{"formula": "GeS", "case": "ultrathin sheet", "xc": "LDA", "electron affinity [eV]": 3.54}